compound; symmetry; system; method; remark; result
TlHGeF6; P1; on the lattice of TlHSnF6; DD-r²SCANH; -; calculated smallest direct gap 9.297 eV
Co2B; I4/mcm; under biaxial strain of -0.8% in the (001) plane; HSE; -; lowest optical phonon at the zone centre (negative if imaginary) -510.9 cm⁻¹
RbBC; P63/mmc; -; LDA; -; lowest optical phonon at the zone centre (negative if imaginary) 65.02 cm⁻¹
Ag3TaSSe3; R3m; -1.5% biaxial strain in the (0001) plane; GGA-PBEsol; -; calculated band gap 1.4 eV
InTe; Fm-3m; +2.4% biaxial strain in the (111) plane; HSE; doubtful; energy relative to the unstrained cell 5.274 meV/atom
ZrSi2CGe2; Imm2; under biaxial strain of +3% in the (100) plane; r²SCAN; doubtful; energy relative to the unstrained cell 21.54 meV/atom
BaVO2; R-3m; -; PBEsol+SOC; not the ground state; magnetic moment 0.6 μB per atom
YGaCO; R-3m; -; HSE12; -; elastic Debye temperature 599.8 K
Ta2ScLaO8; C2; with the lattice vectors of LaLuTa2O8; r²SCAN; -; lowest optical phonon at the zone centre (negative if imaginary) 58.29 cm⁻¹
Ge4SSeTe2; R3m; at 6 GPa; HISS; -; calculated smallest direct gap 0.662 eV
HgMg3O4; P-43m; -; LDA; -; volume 13 Å³ per atom
CoGa2Se4; I-42m; -1.5% biaxial strain in the (001) plane; HISS; -; "largest spin moment on one atom 2.637 μB; energy relative to the unstrained cell 3.267 meV/atom; mean in-plane stress, positive in tension -1.488 GPa"
Ti2NSb; P63/mmc; -; MS2; -; density of states within about 0.2 eV of the Fermi level 0.505 states/eV per atom
Hf2Zr2CN3; P3m1; -; optB88-vdW; -; volume 12 Å³ per atom
W3VCN; Imm2; -; HSE12s; -; calculated band gap 0.0 eV
Ga3Pd2; P-3m1; -; GGA-PBEsol; -; volume 16 Å³ per atom
ZnPdPtSc; I-4m2; -; PET-OMat-S (machine-learned potential); -; bulk modulus 135 GPa
MoGe; Cmcm; -; mBEEF; -; volume 15 Å³ per atom
CaFr2H4; I4/mmm; -; r²SCAN+SOC; -; hole mass (harmonic mean over directions) 0.935 m_e
ZnPd3Fe2; P4/mmm; -; r²SCAN; -; "density of states within about 0.4 eV of the Fermi level 0.537 states/eV per atom; spin polarisation near the Fermi level -59.99 %; largest spin moment on one atom 3.320 μB"
Ge2N2O; Cmc21; under uniaxial strain of +2% in the [010] direction, other dimensions fixed; r²SCAN; -; "energy relative to the unstrained cell 2.818 meV/atom; uniaxial stress, positive in tension 3.435 GPa"
Cu2LuLaO2Te2; P4mm; -; r²SCAN; -; volume 19 Å³ per atom
AlNi2Mo; P4/mmm; -; HSE; -; "density of states within about 0.2 eV of the Fermi level 0.515 states/eV per atom; shear modulus (Hill average) 101.7 GPa; Young's modulus (Hill average) 263.9 GPa; elastic constant C11 355.1 GPa; elastic constant C12 132.1 GPa; elastic constant C13 174.6 GPa"
K3H2F; Immm; -; GGA-PBEsol; -; "transverse speed of sound in a polycrystal 2.666 km/s; elastic Debye temperature 320.4 K"